phonons alone in PBEsol, at 300 K, with spin-orbit coupling predicts that tetragonal ThYP2 [#123] has a phonon-limited electrical resistivity at 300 K including spin-orbit coupling of 13.69 uOhm cm and an electron λ_mfp (300 K, with SOC) of 12.8 nm.

phonons alone in PBEsol, at 300 K, with spin-orbit coupling gives cubic ZnPt2Li [#225] a phonon-limited electrical resistivity at 300 K including spin-orbit coupling of 4.72 uOhm cm and an electron λ_mfp (300 K, with SOC) of 27.8 nm.

phonons alone in PBEsol, at 300 K, with spin-orbit coupling predicts that hexagonal IrLi [#194] has a phonon-limited electrical resistivity at 300 K including spin-orbit coupling of 15.53 uOhm cm and an electron λ_mfp (300 K, with SOC) of 7.4 nm.